DFT results

FeNiFr2O4 [P2_1/m, no. 11]; r²SCAN+U; density 6.80 g/cm³; energy above competing phases 41 meV/atom
MoAuN [P2_1/m, no. 11]; DFT-r2SCAN; density 13.26 g/cm³; energy above competing phases 52 meV/atom; cohesive energy 4.93 eV/atom; states at Fermi level 0.35 per eV per atom
In3Au4Hf5 [P-43m, no. 215]; DFT-r2SCAN; density 12.45 g/cm³; cohesive energy 4.75 eV/atom; states at Fermi level 0.124 per eV per atom
Mn3Ni2O8 [Pmn2_1, no. 31]; DFT-r2SCAN; density 5.34 g/cm³; energy above competing phases 39 meV/atom; cohesive energy 4.98 eV/atom
Sc2SbTe5 [C2/m, no. 12]; r²SCAN+rVV10; density 5.63 g/cm³; energy above competing phases 19 meV/atom; cohesive energy 3.89 eV/atom
Fe3O4 [Cmcm]; r²SCAN+U; density 5.56 g/cm³; energy above competing phases 91 meV/atom; vs observed: Fe3O4 (Fd-3m): density = 5.2 g/cm³ (293 K)
Ga2CoSe3 [C2/m, no. 12]; r²SCAN+rVV10; density 5.60 g/cm³; energy above competing phases 91 meV/atom; cohesive energy 3.68 eV/atom; states at Fermi level 0.26 per eV per atom
HfInAuO5 [C2/m, no. 12]; DFT-r2SCAN; density 7.52 g/cm³; energy above competing phases 144 meV/atom; cohesive energy 5.22 eV/atom
Tb2MgS4 [Fd-3m]; DFT-r2SCAN; density 4.48 g/cm³; energy above competing phases 20 meV/atom; vs observed: Tb2MgS4 (MnY2S4 type): density = 5.15 g/cm³ (X-ray)
SnMgSe [P-3m1, no. 164]; r²SCAN+rVV10; density 4.40 g/cm³; energy above competing phases 68 meV/atom; cohesive energy 3.58 eV/atom; states at Fermi level 0.09 per eV per atom
Y7B3 [Pmma, no. 51]; DFT-r2SCAN; density 4.50 g/cm³; energy above competing phases 20 meV/atom; cohesive energy 5.00 eV/atom; states at Fermi level 0.60 per eV per atom
Mn2AuAl [Fm-3m]; DFT-r2SCAN; density 9.01 g/cm³; energy above competing phases 135 meV/atom; cohesive energy 3.60 eV/atom; states at Fermi level 0.48 per eV per atom
Ru2CaSe5 [Pca2_1, no. 29]; DFT-r2SCAN; density 6.53 g/cm³; energy above competing phases 65 meV/atom; cohesive energy 4.32 eV/atom
BeLi2F4 [Fd-3m, no. 227]; r²SCAN+rVV10; density 2.89 g/cm³; energy above competing phases 0 meV/atom; cohesive energy 4.88 eV/atom
Ti2CaO5 [Pnma, no. 62], non-spin-polarized; DFT-r2SCAN; density 4.16 g/cm³; cohesive energy 6.56 eV/atom
GaCu3O3 [R-3m, no. 166]; DFT-r2SCAN; density 6.37 g/cm³; energy above competing phases 57 meV/atom; cohesive energy 4.32 eV/atom; states at Fermi level 0.23 per eV per atom
W4Na2O13 [P-1, no. 2]; DFT-r2SCAN; density 5.96 g/cm³; energy above competing phases 71 meV/atom; cohesive energy 5.98 eV/atom
BeCdO2 [I-42d, no. 122]; DFT-r2SCAN; density 6.15 g/cm³; energy above competing phases 108 meV/atom; cohesive energy 4.65 eV/atom
CuCdO2 [P4/mmm]; r²SCAN+U; density 7.52 g/cm³; energy above competing phases 127 meV/atom
Pd2NbYSe5 [P1, no. 1]; r²SCAN+rVV10; density 6.35 g/cm³; cohesive energy 4.72 eV/atom; states at Fermi level 0.318 per eV per atom
MgSb3 [Im-3, no. 204], non-spin-polarized; r²SCAN+rVV10; density 5.14 g/cm³; cohesive energy 2.62 eV/atom; states at Fermi level 0.473 per eV per atom
Ga3O4 [R3m, no. 160]; DFT-r2SCAN; density 5.54 g/cm³; energy above competing phases 64 meV/atom; cohesive energy 4.77 eV/atom
Ti2S3 [Pbcn, no. 60], non-spin-polarized; r²SCAN+rVV10; density 3.62 g/cm³; cohesive energy 5.32 eV/atom; states at Fermi level 0.154 per eV per atom; vs observed: Ti2S3 (hexagonal): density = 3.71 g/cm³ (theoretical density)
Co8FeCaSi4 [I4/mcm, no. 140]; DFT-r2SCAN; density 6.55 g/cm³; cohesive energy 4.82 eV/atom; states at Fermi level 0.326 per eV per atom
Rh3BiS6 [P-1, no. 2]; r²SCAN+rVV10; density 6.45 g/cm³; cohesive energy 4.42 eV/atom
CoSrN [P4_2/mmc, no. 131]; DFT-r2SCAN; density 5.26 g/cm³; energy above competing phases 10 meV/atom; cohesive energy 4.35 eV/atom; states at Fermi level 0.06 per eV per atom
NaRuO5P [C2/c, no. 15]; DFT-r2SCAN; density 4.36 g/cm³; cohesive energy 5.07 eV/atom
Sc6RuTe2 [P-62m]; DFT-r2SCAN; density 5.23 g/cm³; energy above competing phases -8 meV/atom; cohesive energy 4.68 eV/atom; states at Fermi level 0.96 per eV per atom
MoCoPd3P5 [P1]; r²SCAN+rVV10; density 6.98 g/cm³; energy above competing phases 158 meV/atom; cohesive energy 4.61 eV/atom; states at Fermi level 0.32 per eV per atom
CrGa2ScSe6 [Pmn2_1, no. 31]; r²SCAN+rVV10; density 4.81 g/cm³; energy above competing phases 5 meV/atom; cohesive energy 4.08 eV/atom
BaLa5Ga3 [Pnma]; DFT-r2SCAN; density 5.89 g/cm³; energy above competing phases 35 meV/atom; cohesive energy 3.82 eV/atom; states at Fermi level 0.47 per eV per atom
Co7Si [Im-3m, no. 229]; DFT-r2SCAN; density 8.35 g/cm³; energy above competing phases 10 meV/atom; cohesive energy 4.83 eV/atom; states at Fermi level 0.77 per eV per atom